| Crystal | Case | Method | Remark | Result |
|---|---|---|---|---|
| amorphous Si3N4 with 4.3 NH2 and 4.3 NH per nm² | band of the antisymmetric N-H stretch of NH2 bonded to Si (the higher in wavenumber of 2 such; one mode per cell) at the reacting site after the step N-H* + SiMe3(NMe2) → N-SiMe3* + HNMe2, 1.2 nm² cell | PBEsol | one small patch, and a learned potential made the glass; the product may have lower forms | mean length of the stretching bonds 1.024 Å |
| OH-terminated α-cristobalite SiO2(101) with 4.9 single Si-OH groups per nm² | band of the Si-O stretch of O bonded to Hf and Si (mixed with the Hf-O stretch of O bonded to Hf and Si; one mode per cell) at the reacting site after the step O-Hf(OMe)3* + H2S → O-Hf(OMe)2(SH)* + MeOH (earlier: Hf(OMe)4 monomer binds at O-H and loses OMe as MeOH), cell area 1.6 nm² | rev-vdW-DF2 | the product may have lower forms | mean length of the stretching bonds 1.612 Å |
| hydroxylated α-Al2O3(0001), with 15.3 bridging OH per nm² | band of the Mo-O stretch of O bonded to Al and Mo (one mode per cell) at the reacting site before the step O-MoCl4* + H2O → O-MoCl3(OH)* + HCl (earlier: MoCl5 binds at O-H and loses Cl as HCl), 1.4 nm² cell | r2SCAN+rVV10 | - | mean length of the stretching bonds 1.709 Å; Cartesian force constant between the bond's two atoms (along the bond) 42.2 eV/Å² |
| Ru(0001), with a quarter layer of O in hcp hollows (2×2) | band of the Ru-C stretch of CH bonded to two C and Ru (mixed with the skeletal bend at CH bonded to two C and Ru; one mode per cell) at the reacting site after the step RuCp2 → Ru(C5H5)* + C5H5*, cell area 1.0 nm² | rev-vdW-DF2 | another conformer than in r2SCAN+rVV10; the product may have lower forms | mean length of the stretching bonds 2.197 Å |
| amorphous InGaZnO4 with 6.9 OH per nm² | band of the O-H stretch of OH bonded to Ga (one mode per cell) at the reacting site before the step O-H* + O-SiH2(NEt2)* → (O)2SiH2* + HNEt2 (earlier: SiH2(NEt2)2 binds at O-H and loses NEt2 as HNEt2), 1.2 nm² cell | r2SCAN+rVV10 | one small patch, and a learned potential made the glass | mean length of the stretching bonds 0.963 Å; Cartesian force constant between the bond's two atoms (along the bond) 49.8 eV/Å² |
| Si(100)-(2×1) with 0.5 ML NH2 and 0.5 ML H (one of each on every dimer, NH2 all on one side of the row) | band of the C-H stretch of CH2 bonded to C and N (the lower in wavenumber of 2 such; 3 modes per cell) at the reacting site after the step N-H* + Hf(NEtMe)4 → N-Hf(NEtMe)3* + HNEtMe, cell area 1.2 nm² | PBEsol | the product may have lower forms | mean length of the stretching bonds 1.117 Å |